First-principles data

ordered Ta5Te0.5Se1.5 (#99) | r2SCAN+rVV10 | plasma energy: 3.33 eV | r.m.s. Fermi speed: 3.65 ×10⁵ m/s | bulk resistivity × electron mean free path: 17.4 ×10⁻¹⁶ Ω m² | smallest principal plasma frequency: 1.34 eV | ωp,max: 3.97 eV | ρλ product along the best axis: 12.4 ×10⁻¹⁶ Ω m²
Ru2MnTa3 (#65) | r2SCAN meta-GGA | plasma energy: 3.90 eV | r.m.s. Fermi speed: 3.50 ×10⁵ m/s | bulk resistivity × electron mean free path: 12.7 ×10⁻¹⁶ Ω m² | smallest principal plasma frequency: 3.57 eV | ωp,max: 4.16 eV | ρλ product along the best axis: 10.7 ×10⁻¹⁶ Ω m²